Simulation summary

Crystal & System & Functional & Remark & Core-level Ir 4f7/2 binding energy (from the Fermi level, calibrated to one measured line) [eV] & Core-level Ir 4f7/2 binding-energy shift (relative to the substrate's own line) [eV] & Initial-state part of the Ir 4f7/2 shift (relative to the substrate's own line) [eV] & Final-state (screening) part of the Ir 4f7/2 shift (relative to the substrate's own line) [eV] \\
\hline
O-covered Ir(111) (0.25 ML, fcc sites, 2×2) & surface Ir atom (bonded to 9 Ir, and to Nb of the adsorbate; 1.3 Å below the adsorbate-free surface's top heavy atom) beside reacted NbCl5 (split into Cl4Nb (on Ir and O) and Cl (on Ir)), 0.98 nm⁻² coverage & r2SCAN ΔSCF on r2SCAN+rVV10 geometries & its lab check passed, but had no case like this; other products may be lower & 60.49 & -0.31 & -0.44 & 0.13 \\